crystal; space group; case; method; remark; result; measured
NiPt₂Fe; No. 123; -2% axial strain in the [001] direction; GGA-PBEsol; -; "a 3.838 Å; unit-cell parameter c 3.557 Å; volumetric mass density 16.00 g/cc; nearest-neighbor distance averaged over all atoms 2.616 Å; shortest Ni–neighbor distance in the first coordination shell 2.616 Å; distance from Ni to its farthest first-shell neighbor 2.714 Å"; unstrained NiPt2Fe (ferronickelplatinum, P4/mmm): a = 3.871, c = 3.635 Å, density = 15.39 g/cm³ (calculated from X-ray cell)
BiNbLi₂O₆; No. 146; -0.8% axial strain in the [11̄00] direction; SevenNet-0 (machine-learned potential); -; atomic volume 12.4 Å³/atom; -
WHfO₅; No. 107; -; GGA-PBE; doubtful: it includes the strain energy of another functional's geometry; formation energy per atom -2.56 eV/atom; -
PtCo₂Nb; No. 123; -1% axial strain in the [110] direction; GGA-PBEsol; -; average lateral strain 0.277 %; -
Sn₄Cu₂AuCo; No. 156; -2% axial strain in the [112̄0] direction; PET-OMat-S (machine-learned potential); -; "strain-induced change in total energy 1.235 meV atom⁻¹; axial stress under uniaxial loading (tensile positive) -0.992 GPa"; -
Pb₂SnCdLi₂; No. 160; -; MACE-MPA-0 (machine-learned potential); -; "Voigt–Reuss–Hill shear modulus 7.04 GPa; Young's modulus E in the Hill approximation 19.51 GPa; C11 38.91 GPa; C12 22.41 GPa; C13 22.08 GPa; C33 48.27 GPa"; -
HgNa₂GeO₄; No. 25; at a pressure of 4.5 GPa; GGA-PBE; -; computed VBM–CBM gap 0.00 eV; -
MnCuRbS₂; No. 119; biaxial ε∥ = -3%, (001) plane; mBJ; -; largest on-site spin moment 4.258 μB; -